Calculated properties

orthorhombic bismuth orthoniobate, Na interstitial
functional: r2SCAN, against HSE06's band edges
donor depth below Ec: 0.64 eV
acceptor level above the VBM: 3.71 eV
trap depth of the deepest defect level, relative to the nearest band edge: 0.64 eV

Ag2 Cd1 Ge1 S2 Te2 in C2
functional: HSE
computed Eg: 1.1 eV